Calculated properties

| formula | symmetry | system | functional | strain perpendicular to the (001) plane [%] |
|---|---|---|---|---|
| Nb5Mn4Ru | P4/mmm | +3% biaxial strain in the (001) plane | r2SCAN | -1.774 |
| anatase titanium dioxide | - | -1% biaxial strain in the (001) plane | PBEsol | 1.614 |
| VTiO4 | I-4m2, tetragonal | +1.5% biaxial strain in the (001) plane | r2SCAN | -2.129 |
| PdCo2Fe5 | I-4m2, tetragonal | +1.5% biaxial strain in the (001) plane | PBEsol | -2.187 |
| ordered Ta4CoAl0.5Ga0.5 | P422, tetragonal | -1% biaxial strain in the (001) plane | r2SCAN | 0.604 |
| Ag2Au4Y | I4/mmm, tetragonal | -2% biaxial strain in the (001) plane | r2SCAN | 2.046 |
| La4O3 | I4/mmm, tetragonal | +0.5% biaxial strain in the (001) plane | r2SCAN | -0.506 |
| triiron boride (Fe3B) | I-42m, tetragonal | +3% biaxial strain in the (001) plane | PBEsol | -1.883 |